First-principles data

Calculations on TaWS2Se2 (P3m1) (+3% biaxial strain in the (0001) plane, other dimensions held) with r2SCAN+D3(BJ) (remark: without LO-TO splitting) yield a top zone-centre optical mode of 393 1/cm.
Calculations on WFe₃Si₂ (P4/mmm) (+0.75% [100] uniaxial strain) with HSE12 yield a computed bandgap of 0.00 eV.